Crystal; Space group; Case; Method; Remark; Result; experiment
β-GaS; P63/mmc; -; PBE+D3(BJ); -; "lattice parameter a 3.591 angstrom; unit cell dimension c 15.45 angstrom"; a = 3.585 Å (GaS type)
ordered Sb2S1.5Te1.5; -; Br-on-S substitution (5-fold site) in a sheet, on 1 of 6 sublattice sites; DFT-HSE06; doubtful; electron work function 4.13 eV; -
ordered AlP0.5As0.5(11-20) surface; R3m; 15.8 Å thick film; DFT-PBEsol; -; surface energy per unit area 0.89 J m-2; -
MgZn3S2Se2; Fmm2; -; DFT-PBEsol; -; average distance from Mg to its 4 nearest neighbors 2.492 angstrom; -
Si6Sn5Ge; P31m; -; SevenNet-l3i5 (machine-learned potential); -; "Voigt–Reuss–Hill shear modulus 26.35 GPa; Hill-averaged Young's modulus 67.05 GPa; maximum zone-centre vibrational frequency of the computational cell 320.3 cm-1; mixing energy relative to SiSn and SiGe in the P63mc structure 27.41 meV per atom; Poisson's ratio (Voigt–Reuss–Hill average) 0.272; HV (empirical estimate) 3.978 GPa"; -
SnO2; Cmmm; Sb-on-Sn substitution (site 2 of 2), doped at 1 in 8, biaxially strained by +1% in the (110) plane; DFT-PBEsol; -; "lattice parameter a 6.760 angstrom; b lattice parameter 6.801 angstrom; unit cell dimension c 3.238 angstrom; ⟨d⟩ from the doped site to its 6 NNs 2.049 angstrom; relative change in volume per atom 0.533 %"; -
ordered Hf0.8Ti0.2N(110) surface; I4/mmm; 4.5 Å thick film; DFT-r2SCAN; -; electron work function 2.73 eV; -
NbS2; -; Cl-on-S substitution in a sheet, on 1 of 24 sublattice sites; DFT-PBEsol; -; electron work function 5.51 eV; -
InAs; -; (110)-oriented film, ≈9-Å-thick layer; DFT (LDA); -; electron affinity χ 4.34 eV; -
NiCu5; C2/m; (100) surface, 12.2 Å film; EAM (force field); -; surface energy per unit area 1.46 J m-2; -
1T-FeCl2; -; free-standing 2D crystal, 2-layer; rev-vdW-DF2; -; "DOS within ~0.2 eV of EF 0.803 states/eV per atom; DOS spin polarization near EF -100 %; largest local spin magnetic moment μ_spin 3.498 Bohr magnetons"; -
Cd2MgZnCl8; -; sheet; DFT-PBE; -; valence band maximum below the vacuum level 7.93 eV; -
alpha-GaPO4; -; -; DFT-r2SCAN; doubtful; mh* (harmonic average over directions) 8.048 m₀; -
TiMo(010) surface; Cmmm; 13.9 Å thick film; DFT-PBEsol; -; DOS within ~0.2 eV of EF 1.163 states/eV per atom; -
Fe2Co5; -; (100) film, about 8 Å thick ({310} on the underlying cubic axes), with Ru for the outermost Fe; PW91; -; magnetic moment per atom 1.76 μ_B/atom; -
Ga2Al2SiO8; C2/m; -; DFT-PBE; -; "lattice parameter a 12.14 angstrom; b lattice parameter 2.919 angstrom; unit cell dimension c 9.272 angstrom; crystal density 4.370 g/cm^3; mean nearest-neighbour (NN) spacing 1.832 angstrom; conventional-cell β 126.1 °"; -
ScInSiGeO7; P1; -; DFT (LDA); -; ΔHf -2.69 eV atom⁻¹; -
Cd2ZnSeTe2; Imm2; vanadium-on-Zn substitution, on 1 of 5 sublattice sites; r2SCAN0; -; "calculated E_LUMO − E_HOMO 2.205 eV; cell spin magnetic moment 3 Bohr magnetons; largest local spin magnetic moment μ_spin 2.623 Bohr magnetons"; -
B6N3AsP2; P31m; -; revPBE; -; "mh* (harmonic average over directions) 0.350 m₀; mixing energy relative to B2NP and B2NAs in the P3m1 structure 0.171 meV per atom"; -
TiGeSi2N4O2; P1; -; DFT-PBE; -; "Voigt–Reuss–Hill shear modulus 58.31 GPa; Hill-averaged Young's modulus 147.0 GPa; maximum zone-centre vibrational frequency of the computational cell 953.2 cm-1; mixing energy relative to GeSiN2O and TiSiN2O in the Cc structure 9.295 meV per atom; Poisson's ratio (Voigt–Reuss–Hill average) 0.261; speed of sound (longitudinal, polycrystalline) 7.521 km/s"; -
Li2ZrN2(10-11) surface; P-3m1; 5.0 Å thick film; DFT-PBEsol; -; electron affinity χ 1.21 eV; -
SnSi2C3; Imm2; B substituting for C (4-fold site), 1 in 15; DFT (LDA); doubtful; "cell spin magnetic moment 0.481 Bohr magnetons; largest local spin magnetic moment μ_spin 0.168 Bohr magnetons"; -
Mg2ZnO3; P-3m1; -; DFT-PBE; -; "calculated largest energy gap near the Fermi level 2.928 eV; calculated E_LUMO − E_HOMO 2.928 eV"; -
Nb2CN; Imm2; Cl-on-N substitution, on 1 of 8 sublattice sites; DFT-r2SCAN; -; "lattice parameter a 3.028 angstrom; b lattice parameter 5.793 angstrom; unit cell dimension c 5.235 angstrom; ⟨d⟩ from the doped site to its 6 NNs 2.399 angstrom; relative change in volume per atom 2.666 %"; -